DFT results

As on the Ga site in ZB GaAs (overall spin moment 1 μB when the defect charge is +1, 0 μB when it is 0) was studied in HISS (remark: this level is far from its measurements), where its mass-weighted lattice relaxation ΔQ between the +1 and 0 charge states equals 1.58 amu^½ Å and its maximum displacement of any atom between the q = +1 and q = 0 geometries equals 0.07 Å.

Within HISS, substitutional Os on the Zr site in m-ZrO<sub>2</sub> (total magnetic moment 1 μB for q = -3 and 0 μB for q = -4, metastable configuration at q = -4) (remark: one charge is never the lowest (negative U); it has rearranged away from the named sites) is found to have a mass-weighted lattice relaxation ΔQ between the -3 and -4 charge states of 1.71 amu^½ Å and a maximum displacement of any atom between the q = -3 and q = -4 geometries of 0.10 Å.